ScHf2B6 [P6/mmm] / r²SCAN / field gradient Vzz (Sc) 1.42 ×10²¹ V/m² / field gradient's asymmetry (Sc) 0.00 / quadrupole coupling size (Sc) 7.57 MHz / highest NQR line (Sc) 1.62 MHz / field gradient Vzz (Hf) 10.3 ×10²¹ V/m² / field gradient's asymmetry (Hf) 0.00
MnOF [Imma] / r2SCAN+U / hole mass (along a) 1.2 m_e / hole mass (along b) 29 m_e
RbSb(SO4)F2 [Pna2_1] / r²SCAN / gap slope with pressure -17.1 meV/GPa / computed gap slope with log volume 0.41 eV / hydrostatic bulk modulus 23.8 GPa
YCrO4 [I4_122] / r2SCAN+U / electrons per atom (filled shells, Y 4d) 1.1 / band centre from the valence band top (filled shells, Y 4d) -4.61 eV / electrons per atom (filled shells, Cr 3d) 3.9 / band centre from the valence band top (filled shells, Cr 3d) -4.97 eV / electrons per atom (filled shells, O 2p) 4.8 / band centre from the valence band top (filled shells, O 2p) -4.06 eV
CaV2O4 [P2_1/c] / r2SCAN+U / bulk over shear modulus 1.80 / longitudinal sound speed 8.32 km/s / transverse sound speed 4.70 km/s / mean sound speed 5.23 km/s / Debye temperature 708 K / minimum lattice thermal conductivity 2.0 W/(m K)
Sr3Mg2Au4 [C2/m] / r²SCAN / absorption of a small sphere in water (400 to 700 nm) 38 μm²/μm³ / absorption of a small sphere in water (700 to 1350 nm) 5.9 μm²/μm³
Hf2NiP [P21/m] / r²SCAN / states at the Fermi level 0.51 per eV per atom
VRhPt2 [Amm2] / r²SCAN / Curie Weiss temperature 187 K
YMg11Rh [C2/m] / r²SCAN / width of hyperbolic range 0.00 eV / mean interband ε2 from 800 to 2500 nm 46
C14H20CoN18S2 [P-1] / r2SCAN+rVV10 / bulk over shear modulus 2.14 / longitudinal sound speed 3.70 km/s / transverse sound speed 1.99 km/s / mean sound speed 2.22 km/s / Debye temperature 304 K / minimum lattice thermal conductivity 0.90 W/(m K)
Ta3Sb2S6 [P6_3/mcm] / r²SCAN / quadrupole coupling size (Sb) 407 MHz / highest NQR line (Sb) 122 MHz
RhPt9Sn2 [P4/mmm] / r²SCAN / plasma frequency 3.58 eV / rms Fermi velocity 3.01 ×10⁵ m/s / resistivity times mean free path 13.7 ×10⁻¹⁶ Ω m² / lowest plasma frequency 2.65 eV / highest plasma frequency 3.97 eV / resistivity times mean free path along best axis 11.7 ×10⁻¹⁶ Ω m²